HSE06 (relaxed in HSE06) run on H interstitial in amorphous InGaZnO4 (cooling rate 3 K/ps), sample mean (remark: a learned potential made the glass; the activation energy is too high, to judge by measurements) finished: long-range migration barrier from the deepest site (charge +1) = 1.32 eV
r2SCAN meta-GGA run on H at an interstitial site in amorphous Ga-Zn oxide (Ga:Zn = 2:1 at. ratio), N = 168 atoms, sample 5 (remark: a learned potential made the glass; the activation energy is too high, to judge by measurements) finished: long-range migration barrier from the deepest site (charge +1) = 1.07 eV
r2SCAN meta-GGA run on missing oxygen atom in amorphous In-Ga-Zn oxide with In, Ga and Zn in the atomic ratio 1:2:1, N = 171 atoms, sample 7 (remark: a learned potential made the glass; not checked against measurements) finished: long-range migration barrier from the deepest site (charge +2) = 1.80 eV